Calculated properties

tetragonal Ti2MnCdC in P4/mmm | DFT-PBEsol | electronic density of states near the Fermi level (within about 0.4 eV) 0.776 states/eV per atom | shear modulus (VRH average) 92.24 GPa | Hill Young's modulus EH 236.8 GPa | elastic tensor component C11 352.1 GPa | elastic tensor component C12 50.60 GPa | elastic tensor component C13 113.7 GPa
orthorhombic ordered In0.75Ga0.25As0.5Sb0.5 in Pmm2, +1.5% biaxial strain in the (001) plane | DFT-PBEsol | strain energy 2.788 meV/atom | avg. in-plane stress (+ = tension) 0.996 GPa